## silicon-rich hydrogenated amorphous silicon nitride (SiN:H) with 13% H (modelled as Si52N56H16), one NH3 molecule, at one cell's bottleneck, centred 1.57 Å from the nearest atom of the undisturbed glass, closest contact H to H 1.31 Å, at the transition state
r2SCAN+rVV10 results
remark: the glass is a bond-switching model; bonds of the glass change; for the intact gas, which may also react with the glass; the gas only turns or shifts at the saddle; a lower path may be missing
overall charge on the molecule by Bader partitioning: -0.09 e
longest intramolecular bond length: 1.041 Å
maximum displacement magnitude among the glass matrix atoms: 2.05 Å
strain energy stored in the glass: 4.59 eV

## amorphous-phase SnO2, one triplet O2 molecule, at rest in the deepest energy well of a single cell, centered 1.83 Å from the closest atom of the undisturbed matrix, with a closest O–O contact of 2.38 Å
r2SCAN+rVV10 results
remark: a learned potential made the glass; the search can miss sites where the gas takes an electron or reacts
overall charge on the molecule by Bader partitioning: -0.16 e
fraction of the free-molecule spin retained on the molecule: 0.92
separation of the bonded atoms in the molecule: 1.227 Å
maximum displacement magnitude among the glass matrix atoms: 0.57 Å
strain energy stored in the glass: 0.64 eV